Compound, Space group, System, Method, Remark, Result, experimental value
zinc-blende ZnSe, -, [111] axis strained uniaxially by -1%, GLLB-SC, -, "calculated direct gap E_g,dir 2.318 eV", ZnSe (F-43m): band gap 2.7 eV (p-type)
rhombohedral barium titanium oxide, -, -, GW (G0W0@PBE), -, calculated E_g 4.3 eV, "BaTiO3 (tetragonal, P4mm): band gap 3.3 eV"
ordered ZnS₀.₅Se₀.₅, No. 156, "P3m1 ordering, 12% unlike pairs", PBE+D4, doubtful: it includes the strain energy of another functional's geometry, heat of formation -0.8 eV/atom, -
TaSi7C8, P3m1, -, PBEsol, doubtful: it includes the strain energy of another functional's geometry, heat of formation -0.1 eV/atom, -
defect chalcopyrite cadmium gallium telluride, No. 82, -, PBE+D3, -, shear modulus (VRH average) 15.73 GPa; Hill-averaged Young's modulus 39.84 GPa; c11 41.32 GPa; c12 17.38 GPa; c13 24.07 GPa, -
Ge1 Pb1 S2 Se2, -, "2D slab, in-plane strain: +2.4%, biaxial", LDA, -, density of states N(E) averaged over approximately E_F ± 0.2 eV 0.309 states/eV per atom; ΔE vs. the undeformed cell 12.24 meV/atom; average in-plane stress (tensile positive) 2.042 N/m, -
rutile titania, -, [001] axis strained uniaxially by +1%, PBEsol, without LO-TO splitting, highest-frequency Γ mode without LO–TO splitting 793 cm-1, "unstrained TiO2 (rutile, P42/mnm): highest zone-centre phonon 826 cm⁻¹ (B2g, highest Raman-active mode)"
SnSi4C5, Imm2, -1% biaxial strain in the (001) plane, LDA, -, "calculated direct gap E_g,dir 1.002 eV", -